Calculated properties

When F solute at the Ru(0001)∥BLG coincidence-lattice interface (one solute atom per 0.82 nm², matched at 13:16 surface cells, rotated by 13.9°, graphene strained by -1% and -1%) is calculated with rev-vdW-DF2 (remark: the same calculation in r2SCAN missed its lab check; an idealized interface, with no sites tried inside the graphene), the Rice-Wang change in work of separation per solute atom, solute on the Ru fracture surface (negative if embrittling) is -1.72 eV.
We ran r2SCAN+rVV10 on Ru(EtCp)2 adsorbed on bare β-Si3N4(0001) (molecular adsorbate, areal density 0.67 nm⁻²) (remark: not checked against measurements; partly dissociated, with a bond stretched by over 18%; the surface is metastable, as it has a lower form) and found that its adsorption energy E_ads (negative = exothermic) is -3.57 eV.
When the decomposition of Co(CH2CHCH2)(CO)3* to Co(CH2CHCH)(CO)3* + H* over Co/Si-terminated CoSi(100) in the presence of coadsorbed CH2CHCH2 (2.6 nm⁻²) (cell cross-section 1.56 nm^2) is calculated with RPBE//rev-vdW-DF2 (remark: the reactant is unbound in this method, so this means little), the transition-state energy relative to the adsorbed reactant is 0.26 eV.
We ran HSE06 on r2SCAN geometries on an O atom (bonded to 2 In and 1 Ga at 1.80 to 2.24 Å) in amorphous In-Ga oxide (In:Ga = 1:1) (defect-free, quenched sample 7) (remark: such values missed their lab check; a learned potential made the glass) and found that its nuclear quadrupole coupling constant C_Q of ¹⁷O is 4.96 MHz.
We ran a mean-field microkinetic model on r2SCAN+rVV10//rev-vdW-DF2 (worse than guessing on published processes) on the three-pulse thermal ALD process for CoSi2 with Co(CH2CHCH2)(CO)3 first, SiHCl3 second and H2 third on Co- and Si-co-terminated CoSi2(110) (doses: 10 Pa for 2 s then 100 Pa for 10 s then 100 Pa for 10 s, with 5 s purges) (remark: this model missed its lab check; the model has no sink for the precursor's carbon, so any that stays limits growth; some by-products' volatility is assumed; no growth of CoSi2, with solid C favoured; that may be false, as this functional puts deposition too far uphill) and found that its net growth per cycle of cobalt at a deposition temperature of 300 °C is 0.048 atoms/nm² and its net growth per cycle of silicon at a deposition temperature of 300 °C is 0.049 atoms/nm².
We ran HSE06 ΔSCF on r2SCAN geometries on an O atom (neighbours Ga at 1.80 Å (which has 4 O), Zn at 1.94 Å (4 O), Zn at 1.98 Å (4 O)) in amorphous In-Ga-Zn oxide (In:Ga:Zn = 1:3:2) (defect-free, quenched sample 8) (remark: not checked against measurements; a learned potential made the glass) and found that its ΔBE(O 1s) relative to the O mean in the defect-free film is -0.29 eV.
We ran RPBE//r2SCAN+rVV10 on the reaction Me* + H* → CH4 (ligand's removal by adsorbed hydrogen; following CH4 → Me* + H*) on bare Cu(111) (0.88 nm² cell) (remark: not checked against measurements) and found that its energy change of reaction, final state = separated products is -1.28 eV, its reaction energy to the adsorbed products, before desorption is -1.17 eV and its energy needed to release the adsorbed product into the gas phase is -0.12 eV.
We ran rev-vdW-DF2//r2SCAN+rVV10 on the etch step (*O)SiF3 + F(g) → *O• + SiF4(g) (F• breaking the last Si-O back bond, from the Si side; once the site has reacted with 2 HF) on α-cristobalite SiO2(101) with 4.9 F atoms per nm² (1.63 nm^2 surface supercell) (remark: not checked against measurements) and found that its adsorption energy of the reactant in the initial state, negative when bound is -0.25 eV, its reaction energy at infinite separation of both reactants and products is -1.04 eV, its ΔE_rxn (separated reactants → adsorbed products, before desorption) is -1.36 eV and its energy of the desorbed gaseous product relative to its adsorbed state is 0.32 eV.
When the gas-phase reaction MoCl5(PH3) → MoCl5 + PH3 is calculated with PBE0-D3(BJ) (remark: this method missed its lab check), the entropy of reaction at 298 K and 1 bar is 148 J/(mol K).
We ran ωB97X-D3(BJ) on the transition state of the gas-phase ligand exchange Mo(CH2CHCH2)Cp(CO)2 + GeH4 → MoHCp(CO)2 + GeH3CH2CHCH2 (singlet pathway, elementary step 1 of 2) and found that its absolute value of the imaginary frequency is 99 cm⁻¹ and its sum of Hirshfeld charges on the atoms of the first reactant is -0.03 e.
We ran hybrid DFT (HSE06) on an O vacancy with one H 3.0 Å away (charge 0; as H on metal; the missing O was bonded to 2 Ga and 2 Zn; the metals nearest to the vacant site are Ga at 1.9 Å, Zn at 2.1 Å, Ga at 2.1 Å, Zn at 3.2 Å and Ga at 3.2 Å) in a-Ga-Zn-O (cation ratio Ga:Zn = 2:1) (remark: not checked against measurements; a learned potential made the glass) and found that its Eq − ½(E_(q−1) + E_(q+1)) (> 0: charge state q never stable) is 1.34 eV.
We ran LC-ωPBE-D3(BJ)/SMD//B3LYP-D4 on the cleavage of the Si–O bond by H3PO4 in water for the Si(OH)F2-OSiH3 cluster model of SiO2 (microsolvated by 3 extra waters, 1 mol/L etchant, associative route) (remark: this method missed its lab check) and found that its Gibbs free energy of the first intermediate (adduct) relative to the separated reactants at 25 °C is 19.9 kJ/mol and its G_rel of the product complex (25 °C, reference: infinitely separated reactants) is 26.0 kJ/mol.
We ran DFT (r2SCAN) on an In atom (bonded to 6 O; to 5 O without the defect; 3.85 Å from the defect) at an O vacancy (charge 0; the missing O was bonded to 2 In and 2 Zn; nearest metals In at 1.6 Å, In at 1.8 Å, Zn at 2.3 Å, Zn at 2.5 Å and Zn at 3.2 Å) in amorphous multicomponent oxide with In, Ga and Zn cations in a mole ratio of 3:1:1 (remark: such values missed their lab check, which had only other elements; a learned potential made the glass; includes a lasting rearrangement of the glass) and found that its ¹¹⁵In NMR quadrupolar coupling parameter C_Q is 287 MHz and its electric field gradient asymmetry parameter is 0.47.
We ran collision-limit rate theory on ωB97M-V//ωB97X-D3(BJ) on the exchange reaction ZrHCl3(g) + BH3(g) → ZrH2Cl2(g) + BH2Cl(g) (remark: not checked against measurements; no saddle was found, and the real rate may be far lower; the pair may be trapped as a complex) and found that its log10 of an upper limit on the rate constant (cm³ molecule⁻¹ s⁻¹) at 100 °C in the high-pressure limit is -23.8, its log10 of an upper limit on the rate constant (cm³ molecule⁻¹ s⁻¹) at 200 °C in the high-pressure limit is -20.4, its log10 of an upper limit on the rate constant (cm³ molecule⁻¹ s⁻¹) at 300 °C in the high-pressure limit is -18.3 and its log10 of an upper limit on the rate constant (cm³ molecule⁻¹ s⁻¹) at 400 °C in the high-pressure limit is -16.7.
We ran HSE06 ΔSCF on r2SCAN+rVV10 geometries on a surface O atom (bonded to 2 La, and to Ti of the adsorbate; level with the adsorbate-free surface's top heavy atom; one of 2 alike) beside the adsorbed product of the step O-H* + O-Ti(NMe2)3* → (O)2Ti(NMe2)2* + HNMe2 (earlier: Ti(NMe2)4 binds at O-H and loses NMe2 as HNMe2) on La2O3(0001) (hexagonal, hydroxylated, 10.0 OH/nm²) (coverage 0.83 × 10¹⁴ cm⁻²) (remark: its lab check passed, but had no case like this; one of several forms of this termination; the surface is metastable, as it has a lower form; the substrate's O line converged slowly; the product may have lower forms; a little less sure, as it converged slowly) and found that its O 1s core-level shift with respect to the substrate line is 1.11 eV.
We ran ωB97M-V/C-PCM//B3LYP-D4 on Si-Ge bond breaking by OH⁻(aq) in SiGe modeled as a SiF3-Ge(SiH3)3 cluster (3 additional explicit waters, etchant concentration 1 mol/L, associative mechanism, alternative to the lowest-energy path located) (remark: this method missed its lab check; rough, as a constrained structure stands in for a saddle; ωB97M-V's barriers for Ge and SiGe are far above those from measured etch rates) and found that its Gibbs free energy of activation ΔG‡ at 25 °C for the greatest climb from the reactants or any previously reached minimum is 41.6 kJ/mol.
We ran r2SCAN on r2SCAN+rVV10 geometries on the 2H polytype of WSe2 (P63/mmc) with antimony replacing 6.25% of the selenium (2.0×10²¹ dopant atoms per cm³) (bulk layered material, neutral dopants in a periodic supercell, r2SCAN+rVV10 lattice constants of the pristine host) (remark: the same calculation in HSE06 missed its lab check) and found that its spin-orbit correction to the optical mass of the rigid-band host at equal hole concentration is 9 %.
When the elementary step *SiCl2F → *SiCl2 + *F on tetragonal-phase MoSi2(110) with mixed Mo/Si termination is calculated with harmonic transition-state theory on optB88-vdW//rev-vdW-DF2 (remark: the same calculation in rev-vdW-DF2 missed its lab check on barriers; no saddle was found on the path), the log10 of the site-normalized backward rate constant in s⁻¹ at unit coverages, 300 °C is 12.2.
When vanadium (V, which isn't a vacancy) on Hf's site in HfSiO4 [I41/amd] (in its lowest form at each charge) is calculated with hybrid DFT (HSE06) (remark: the supercell may bias an open shell's anisotropy; not checked against measurements), the formation energy shift per percent of tensile biaxial (001) strain, q = -2, at EF = EV is -44 meV/%, the rate of change of the formation energy with uniaxial-stress tensile strain along [100], q = -2, Fermi energy at the valence band edge, lowest value over orientations is -27 meV/% and the max. dE_f/dε over orientations (uniaxial stress ∥ [100], tensile ε > 0, q = -2, EF = E_VBM) is -16 meV/%.
We ran DD-r2SCAN on an arsenic dopant on a gallium site (As_Ga) in zinc-blende gallium(III) phosphide [F-43m] (ground-state structure at each charge state q) (remark: not checked against measurements) and found that its relaxation volume of the defect with charge +1, electron chemical potential at the VBM is 6.4 Å3, its Ω_rel for q = +1 with EF at the conduction-band minimum is 3.5 Å3, its formation energy shift per percent of tensile biaxial (001) strain, q = +1, at EF = EV is -41 meV/% and its linear coefficient of E_f(ε) for uniaxial stress in the [110] direction, ε > 0 in tension, charge state +1, εF at the VBM is -20 meV/%.
We ran hybrid DFT (HSE06) on O on As's site next to a vacancy of As in zinc-blende GaAs [F-43m] (net spin 1 μB at charge +1 and 0 μB at charge 0, in a metastable form at charge +1) (remark: one charge is never the lowest (negative U)) and found that its transition level ε(+1/0) measured from the VBM is 0.35 eV and its donor ionization energy (+1/0) is 1.01 eV.
We ran DFT (r2SCAN) on a nickel monosilicide(110) slab [Pnma] (MnP-type structure, axes b < a < c, 16.8 Å slab, relaxed in the 1×1 cell, a corrugated cut whose sides interlock by 0.40 Å, with Si outermost on both sides, for the Ni atom 0.46 Å below the outermost atom) and found that its z − z_bulk (z along the outward surface normal) is -0.23 angstrom, its magnitude of the lateral shift from the unrelaxed bulk position is 0.21 angstrom, its QTAIM atomic charge is -0.55 e and its shortest nickel-silicon distance is 2.197 angstrom.
When one He atom in vitreous La2Si2O7 (guest in the most stable position of one cell, its centre 2.55 Å from the nearest atom of the empty glass, nearest guest–host pair He–O at 2.59 Å) is calculated with PBE0-D3(BJ) on r2SCAN+rVV10 geometries (remark: not checked against measurements; a learned potential made the glass), the ΔE_sol (free gas → dissolved state, negative if exothermic) is 0.05 eV.
When substitutional Cl on the O site in amorphous In-Ga-O (In:Ga = 1:2) (O site originally coordinated by four Ga atoms at 1.88, 1.94, 2.03 and 2.07 Å) is calculated with HISS (remark: a learned potential made the glass; not checked against measurements; one site in one model; one of its charges may have a lower form; includes a lasting rearrangement of the glass), the transition level ε(+1/-1) measured down from the CBM is -0.40 eV.
We ran hybrid DFT (HSE06) on tetragonal (P42/nmc) Hf0.5Zr0.5O2 co-doped with 6.25 at.% Al and 6.25 at.% P (cation basis) (zero pressure, one Hf14Zr14Al2P2O64 SQS) (remark: the same calculation in r2SCAN+rVV10 missed its lab check; the tetragonal cell is distorted, and is tetragonal only on average) and found that its tr(ε^S)/3 (static, relative) is 28.1, its smallest principal component of the clamped static dielectric tensor is 20.2, its middle principal static relative permittivity at fixed strain is 29.0 and its largest eigenvalue of the static dielectric tensor at fixed strain is 35.2.
When a C atom (in C8H10O2Ru; bonded to 3 C and Ru; one of 2 alike) of the adsorbed product of the step Ru(dmbd)(CO)3 → Ru(dmbd)(CO)2* + CO* (dmbd = 2,3-dimethylbutadiene) on clean (110) surface of tantalum (coverage 0.81 × 10¹⁴ cm⁻²) is calculated with RPBE ΔSCF on r2SCAN+rVV10 geometries (remark: not checked against measurements; the product may have lower forms), the core-level C 1s binding-energy shift (relative to C bonded to 3 C and Ru in gaseous Ru(dmbd)(CO)3, after adding the adsorbate-free surface's work function) is -1.75 eV.
We ran r2SCAN+rVV10 on Cu_6 supported on non-terminated Ge(100) with a p(2×2) buckled-dimer structure (lowest-energy structure found, unreacted with the surface) (remark: this method missed its lab check; an atom lies within the surface; may include a change of the surface itself; includes the cost of raising sunken adatoms to the surface; includes a change of depth between the clusters; rests on an intact structure that is metastable against reacting with the surface) and found that its adatom detachment energy (one atom, final state an isolated adatom) is 0.09 eV.
We ran DFT (r2SCAN) on an In atom (with a share of the trapped electrons; neighbours O at 2.13, 2.18, 2.29 and 2.38 Å; nearest metal In at 2.83 Å; 3.25 Å from the defect) at interstitial H (charge -1; as a hydroxyl; nearest metals In at 2.4 Å, Zn at 2.5 Å, In at 2.7 Å, In at 2.9 Å and In at 2.9 Å) in a-In-Zn-O (cation ratio In:Zn = 5:1) (remark: such values missed their lab check, which had only other elements; a learned potential made the glass; it may ionize in a larger cell; metals trap two of the electrons, and in HSE06 such forms are almost never as stable as charge +1) and found that its ¹¹⁵In NMR quadrupolar coupling parameter C_Q is -299 MHz and its electric field gradient asymmetry parameter is 0.86.
We ran DFT (r2SCAN) on P-for-Si substitution at the Ti(0001)/Si-terminated CoSi2(111) CSL interface (1 solute per 0.86 nm², 7:12 surface unit cell match, twist angle 10.9°, Ti strain -2.2% and -2.2%) (remark: not checked against measurements; an idealized interface, with no sites tried inside the Ti; the partner has distorted; the fracture surfaces are metastable; the host has moments that may be an artifact; the interface was relaxed in a higher electronic state; the conductor would break within itself first) and found that its surface segregation energy of the solute from a substitutional site in bulk CoSi2 to the Ti fracture surface, negative when segregation is favorable is -0.78 eV.
We ran HSE06+D3(BJ) on a near-interface oxygen interstitial in a-HfO2/ML-WSe2 (0.2 Å into the monolayer WSe2 from interface 1, bonded to 1 Hf + 1 Se at charge 0, bonded to 3 Hf at charge -2) (remark: one site in one model; a metastable level; this method missed its lab check; includes rebonding) and found that its vertical -1 → 0 transition level above the valence band maximum of monolayer WSe2 is 0.24 eV, its Franck-Condon shift in the final state of the -1 → 0 charge transition is 0.91 eV and its mass-weighted displacement ΔQ between charge states 0 and -1 is 7.4 amu^½ Å.
We ran r2SCAN on HSE06 geometries on C on N's site next to Ca on Al's site in wurtzite AlN [P63mc] (charge -1, spin 1/2, about C3v symmetry, nucleus: Ca with 3 N at 2.19 to 2.20 Å and 1 C at 2.25 Å, part of the defect, 2.25 Å from the atom with the most spin) and found that its ⁴³Ca nuclear quadrupole coupling constant is -3.85 MHz and its site spin magnetisation (Voronoi-cell integration) is 0.087 electrons.
We ran TASK on near-interface oxygen vacancy in a-ZrO2/a-SiO2 (at a depth of 5.6 Å in amorphous SiO2 from interface 2, 2-fold coordinated by Si) (remark: one site in one model; includes a wider rearrangement of the stack; not converged with the cell's size; the same calculation in HSE06 missed its lab check) and found that its Hubbard U of the defect level, U_eff, with q = +1 as the middle charge state is -0.41 eV.